First-principles data

CoAl (cobalt monoaluminide) (space group Pm-3m), (110)[001] shear superimposed on a constant hydrostatic tensile stress of 2 GPa, other stress components relaxed, stress and strain relative to the hydrostatic state / DFT (r2SCAN) (remark: run without spin, though a magnetic state lies lower at the highest stress) / d(Co–Al) of the most stretched bond at shear strain γ = 17.5% 2.716 Å / d(Co–Al) of the most stretched bond at shear strain γ = 21% 2.779 Å / d(Co–Al) of the most stretched bond at shear strain γ = 24.5% 2.843 Å / d(Co–Al) of the most stretched bond at shear strain γ = 28% 2.908 Å / d(Co–Al) of the most stretched bond at shear strain γ = 31.5% 2.974 Å / d(Co–Al) of the most stretched bond at shear strain γ = 35% 3.039 Å